Computed values

Compound, Symmetry, System, lab value, Theory, Remark, Result
rhombohedral InBPSb, #160, P = 3 GPa, -, r2SCAN meta-GGA, without LO-TO splitting, ω_max(Γ) 702 cm^-1
CdTe, -, -, band gap = 1.56 eV (0 K), DFT-LDA, -, calculated min. direct gap 0.615 eV
rhombohedral ScGa2AlO6, #146, uniaxial strain ε = -1.2% along [0001], -, DFT (PBEsol), doubtful, hole effective mass (harmonic mean over directions) 2.289 m_e
monoclinic AuCo2BiO4, #12, -, -, PET-OMat-S (machine-learned potential), -, bulk modulus B 151 GPa
SnSe2, -, 2D form, -, DFT (PBEsol), without LO-TO splitting, ω_max(Γ) 260 cm^-1
InGa3Al4N8, Cm, +0.5% uniaxial strain along [001], -, r2SCAN meta-GGA, -, lattice parameter a 21.37 Å; length of lattice vector b 3.179 Å; c 5.569 Å; volumetric mass density 4.947 g/cc; average distance from each atom to its closest neighbor 1.914 Å; distance from nitrogen to the closest atom in its first coordination shell 1.830 Å
SnGeO4, Cmmm, +0.75% shear strain between [100] and [001], -, DFT (PBE), -, wavenumber of the lowest-lying optical phonon at the Brillouin zone centre (negative if imaginary) 30.12 cm^-1
orthorhombic In2AlN3, #36, -, -, revPBE+D3(BJ), -, volume per atom 13.8 Å^3/atom
orthorhombic ordered Ge0.5Sn0.5Pb2C2, #44, -, -, MACE-MPA-0 (machine-learned potential), -, G_Hill 13.31 GPa; Hill Young's modulus EH 37.63 GPa
tetragonal AgBiNb2O7, #119, P = 2.5 GPa, -, r2SCAN+rVV10, -, volume per atom 14.1 Å^3/atom
PdPtI4, Pc, -, -, DFT (PBEsol), without LO-TO splitting, ω_max(Γ) 220 cm^-1
Si4GeC3, P-43m, -2% uniaxial strain along [111], -, r2SCAN meta-GGA, doubtful, DOS near EF (about ±0.2 eV) 0.085 states/eV per atom
orthorhombic CoCrF4, #65, -, -, DFT (PBE), -, volume per atom 12.2 Å^3/atom
hexagonal B4N3P, #187, -, -, GFN1-xTB (tight binding), doubtful: it relaxed to a cell whose proportions differ from the given one's by over 8%; without LO-TO splitting, ω_max(Γ) 1795 cm^-1
monoclinic ordered NbAs0.5P0.5, #8, uniaxial strain ε = +1% along [100], -, DFT (PBE), -, largest Nb–ligand distance in the first coordination shell 2.647 Å; average strain perpendicular to the loading direction -0.252 %
trigonal Sn6N, #163, -, -, GFN1-xTB (tight binding), -, G_Hill 74.32 GPa; Hill Young's modulus EH 197.4 GPa; stiffness matrix element C11 295.4 GPa; stiffness matrix element C12 149.1 GPa; stiffness matrix element C13 131.8 GPa; stiffness matrix element C33 303.9 GPa
tetragonal Sr2PbSnO6, #87, -, -, DFT (PBEsol), doubtful, hole effective mass (harmonic mean over directions) 2.573 m_e
NbW, Cmmm, at 12 GPa, -, revPBE, -, DOS near EF (about ±0.2 eV) 0.603 states/eV per atom
trigonal PtSnTa2Se8, #156, -, -, r2SCAN meta-GGA, doubtful: it includes the strain energy of another functional's geometry, ΔEf -0.63 eV per atom
SrSnTi2Se6, P4/mmm, -, -, DFT (PBE), -, volumetric mass density 5.123 g/cc; average distance from each atom to its closest neighbor 2.708 Å; lattice parameter a 5.010 Å; c 10.02 Å; average of the 2 shortest interatomic distances from the Se site 2.505 Å
tetragonal Pb2TiTaO6, #123, "uniaxially strained by +1% along [100], zero transverse strain", -, TPSS, -, DOS near EF (about ±0.2 eV) 0.291 states/eV per atom; spin polarisation in the vicinity of the Fermi level 26.06 %
MgZnO2, P3m1, -1.5% biaxial strain in the (0001) plane, -, DFT (PBE), -, elastic strain energy 4.107 meV per atom; mean biaxial stress (tension positive) -3.163 GPa
trigonal CTa2, #164, in the unit cell of CV2, -, DFT (PBEsol), -, wavenumber of the lowest-lying optical phonon at the Brillouin zone centre (negative if imaginary) 175.3 cm^-1
monoclinic ordered Sc0.875In0.125N, #12, (010) in-plane biaxial strain of +0.5%, -, DFT (PBEsol), -, average electron effective mass 0.26 m_e